{"formula": "RuNiGe2", "sg": "P21", "case": "+1.5% (010) biaxial strain", "xc": "AM05", "remark": "doubtful", "DOS near EF (about ±0.2 eV) [states/eV per atom]": 0.225}
{"formula": "hcp Cd", "case": "at 1.5 gigapascals", "xc": "PBEsol", "DOS near EF (about ±0.2 eV) [states/eV per atom]": 0.215, "mean carrier speed at the Fermi energy [10⁵ m/s]": 14.41}